Relaxed structures from a DFT study of a regular Hf-O bond near the interface of amorphous HfO2 on amorphous SiO2 (model 2)

They can include metastable forms and reference structures, such as a clean host or a free molecule. Learned potentials proposed many of the starting structures, and made any amorphous part.

A reaction's end (H2Hf40O150Si35), relaxed in HSE06:
227
Lattice="11 0 0 0 11 0 0 0 24.807" pbc="T T T"
O 3.12 1.639 0.016
O 2.464 5.8 0.033
Hf 7.718 1.751 0.297
O 4.933 9.345 0.441
O 2.416 9.849 0.438
O 7.234 8.005 0.496
Hf 1.393 0.693 0.633
O 0.766 7.63 0.659
O 8.723 3.294 1.031
Hf 6.607 4.474 1.099
O 5.303 6.122 1.22
Hf 8.616 9.255 1.267
O 4.508 3.811 1.501
Hf 10.539 4.155 1.472
Hf 4.493 1.833 1.638
O 0.309 2.176 1.578
O 8.221 0.204 1.69
Hf 3.33 5.51 1.755
Hf 5.382 8.009 1.833
O 6.511 2.243 1.984
O 3.358 7.686 2.013
Hf 1.517 8.666 2.131
O 1.533 4.468 2.2
O 0.638 10.637 2.189
O 9.954 8.521 2.425
O 2.725 1.216 2.607
O 7.385 5.191 2.674
O 6.819 9.22 2.805
O 5.086 0.318 2.93
O 10.228 5.485 2.961
Hf 7.049 0.355 3.328
Hf 0.665 1.347 3.488
O 1.166 7.215 3.571
O 3.193 5.461 3.892
O 5.376 7.242 3.921
Hf 10.118 7.307 3.984
Hf 1.128 5.114 4.074
O 2.284 9.643 4.101
O 10.875 3.136 4.203
Hf 3.597 0.194 4.364
Hf 7.257 5.483 4.554
O 7.519 1.755 4.675
O 8.23 7.31 4.66
O 10.225 0.699 4.769
O 7.943 10.131 4.853
O 5.542 4.467 4.996
Hf 6.536 8.606 4.968
O 1.928 1.361 5.056
O 4.387 1.945 5.056
O 10.737 8.883 5.183
O 5.038 9.998 5.216
O 8.14 4.027 5.417
Hf 4.372 6.119 5.421
O 10.856 6.021 5.471
Hf 9.42 2.501 5.591
Hf 6.126 2.673 5.924
O 1.8 4.396 5.899
Hf 1.665 8.913 5.872
O 6.364 6.676 6.106
Hf 9.498 10.298 6.109
O 3.054 7.478 6.173
Hf 2.813 2.749 6.268
O 2.899 10.417 6.691
O 6.014 0.926 7.021
O 6.474 8.925 6.986
O 8.895 0.993 7.077
O 10.087 3.634 7.148
O 4.506 3.207 7.205
Hf 0.246 5.334 7.318
O 0.416 10.042 7.362
O 4.391 5.714 7.546
O 9.079 8.807 7.522
Hf 4.949 10.213 7.459
O 7.141 3.237 7.7
Hf 7.578 7.309 7.733
O 1.017 7.413 7.693
O 1.954 2.145 7.895
O 9.376 6.178 7.901
Hf 2.95 6.796 8.338
Hf 1.832 0.114 8.495
O 1.906 4.99 8.455
Hf 7.331 1.242 8.672
Hf 8.731 4.266 8.714
O 6.958 5.527 8.746
O 3.952 8.634 8.688
Hf 5.292 4.139 8.79
Hf 10.653 8.579 8.76
O 3.712 0.441 9.044
O 6.172 10.542 9.038
O 0.469 1.224 9.481
O 10.721 4.489 9.483
O 7.237 8.067 9.486
O 8.839 2.456 9.622
O 5.869 2.344 9.656
Hf 1.414 3.165 9.754
O 1.63 9.468 9.867
O 3.537 3.423 10.044
O 10.181 9.903 10.222
O 8.044 0.194 10.36
O 5.11 5.38 10.419
O 2.925 6.839 10.401
O 10.754 7.376 10.401
O 8.58 5.427 10.607
Hf 9.918 0.962 10.74
Hf 3.506 8.8 10.709
Hf 4.43 1.411 10.754
Hf 6.624 9.646 10.761
Hf 6.709 6.537 10.856
H 0.051 2.596 11.193
O 5.312 8.007 11.182
O 4.673 10.39 11.209
O 1.508 4.577 11.299
Hf 10.744 5.514 11.335
H 8.56 4.768 11.355
O 2.515 1.674 11.552
Hf 3.463 5.084 11.598
O 7.844 8.097 11.839
Hf 0.244 8.981 11.759
O 5.944 1.375 12.128
O 0.38 0.232 12.172
O 9.546 4.145 12.315
O 8.671 1.573 12.64
O 2.191 9.025 12.563
O 6.635 5.78 12.687
Si 1.59 1.149 12.787
O 4.691 4.018 12.811
O 0.396 7.012 12.752
O 7.333 10.258 12.794
Si 7.157 0.899 13.005
Si 8.272 8.905 13.148
O 9.811 9.284 13.073
O 2.839 6.094 13.24
Si 8.838 3.115 13.295
O 7.286 3.424 13.484
Si 6.06 4.521 13.489
O 1.102 2.345 13.75
O 2.494 0.24 13.796
O 0.555 4.868 13.867
Si 1.382 6.266 13.858
Si 2.384 9.666 14.081
O 7.867 8.227 14.537
O 6.946 1.017 14.587
O 9.752 3.041 14.618
Si 0.324 3.457 14.601
O 3.713 9.045 14.721
O 5.926 4.787 15.085
O 1.129 9.393 15.099
O 1.353 6.891 15.359
O 8.307 5.851 15.659
Si 8.482 7.469 15.828
O 5.921 9.914 15.81
Si 6.123 0.498 15.853
O 10.012 7.92 15.942
O 4.641 1.155 15.995
Si 0.599 8.159 16.045
Si 4.614 8.997 16.05
O 0.82 3.721 16.094
Si 7.09 4.891 16.197
O 5.142 7.513 16.347
O 7.625 3.461 16.717
O 7.627 7.875 17.149
O 6.965 0.952 17.151
O 2.651 2.33 17.166
O 3.78 9.489 17.338
Si 4.138 1.813 17.397
Si 1.389 3.253 17.504
O 6.443 5.574 17.507
Si 6.208 7.155 17.518
O 0.888 8.361 17.63
Si 6.863 2.463 17.733
O 5.285 2.878 17.816
O 0.165 2.53 18.294
O 1.927 4.442 18.472
O 4.069 0.747 18.606
Si 3.591 10.227 18.765
O 5.617 7.566 18.922
Si 0.806 9.105 19.087
O 7.523 2.426 19.18
O 2.05 10.117 19.172
O 10.508 10.062 19.233
O 9.619 4.326 19.575
Si 10.59 3.018 19.73
O 4.453 9.607 19.968
Si 2.058 4.386 20.094
O 8.137 10.947 20.098
Si 5.195 8.234 20.305
Si 8.145 1.533 20.36
O 0.812 8.109 20.372
Si 9.427 10.018 20.432
O 9.729 1.887 20.465
O 7.834 6.218 20.517
O 8.983 8.485 20.483
O 0.886 3.391 20.632
O 3.498 3.831 20.554
O 1.838 5.834 20.706
Si 9.059 5.198 20.825
O 4.283 7.223 21.155
O 6.516 8.517 21.165
O 10.28 6.108 21.297
Si 0.722 6.805 21.337
Si 7.876 7.662 21.27
O 5.925 4.134 21.633
O 7.322 1.924 21.687
Si 4.354 3.925 21.916
O 10.01 10.388 21.886
O 8.535 4.213 21.999
Si 7.18 3.405 22.345
O 4.211 2.447 22.624
Si 4.292 6.831 22.728
O 3.881 5.24 22.756
O 8.212 7.494 22.846
O 1.004 6.998 22.909
O 3.878 10.718 23.207
O 5.762 6.917 23.358
Si 9.953 10.825 23.432
O 3.473 8.05 23.457
O 8.817 0.93 23.734
Si 4.235 1.23 23.672
O 0.382 0.457 23.825
O 6.876 3.226 23.927
Si 7.225 6.975 24.017
Si 3.675 9.446 24.263
Si 1.018 6.413 24.44
O 9.587 9.605 24.441
O 7.637 5.58 24.629
O 5.518 1.179 24.689
O 10.927 5.225 24.701
